Calculated properties

compound & case & functional & remark & net reaction energy with reactants and products at infinite separation [eV] \\
\hline
Cu native-oxide surrogate, Cu$_{2}$O(100) with 5.6 bridging OH per square nanometer & reaction [C6H6N]* + MoCl5 → Cl* + [C6H6N]MoCl4 at a full inhibitor layer of aniline (bound by aniline + OH* → C6H6N* + H2O; 4.2 per nm²), lateral cell area: 1.43 nm² & rev-vdW-DF2//r2SCAN+rVV10 & not checked against measurements; a surface atom is drawn up, over an unknown barrier; other bonds change too & 0.38 \\